Formula & Symmetry & Functional & Result \\
\hline
ZnWO4 & P2/c & r2SCAN0 & T_Debye 410 K \\
lacunar spinel GaNb4S8 & - & B3LYP & spin moment of niobium 0.00 μ_B \\